Simulation summary

At the transition-state theory on HSE06-D3(BJ)//r2SCAN+rVV10 level, tetrakis(dimethylamido)hafnium adsorbed on a full inhibitor layer of butyl(dimethylamino)dimethylsilane (bound by SiMe2(nBu)(NMe2) + H* → SiC6H15* + C2H7N; 2.5 per nm²) on amorphous HfO2 surface bearing 6.7 OH groups per nm² (10 Pa gas pressure, 1.19 nm² cell) (remark: not checked against measurements; one patch of a glass that a learned potential made; with estimated vibrations) shows a log10 of the equilibrium fractional coverage by the intact molecule, ignoring reactions (250 °C) of -8.0. According to transition-state theory on r2SCAN+rVV10, the reaction Ru(EtCp)2 → C14H17Ru* + H* (by C-H scission; Ru(EtCp)2 = bis(ethylcyclopentadienyl)ruthenium) at a full inhibitor layer of butylsilane (bound by SiH3(nBu) → SiC4H10* + H2; 6.3 per nm²), less one molecule per cell, on clean (0001) facet of Ru (10 Pa gas pressure, 1.57 nm² cell) (remark: not checked against measurements; from a constrained structure, not a true saddle; the final products' energy is unknown; the reference layer relaxed to a lower form; with estimated vibrations) has a log10 of the net rate per site in s⁻¹, ignoring competing reactions (150 °C) of -48.2, a log10 of the net rate per site in s⁻¹, ignoring competing reactions (250 °C) of -39.3 and a log10 of the net rate per site in s⁻¹, ignoring competing reactions (350 °C) of -33.2.